CoMn₃Ti₄ (space group Pmmm, no. 47) | DFT (r2SCAN) | mean ε2 over 800–2500 nm (interband only, no Drude term) 32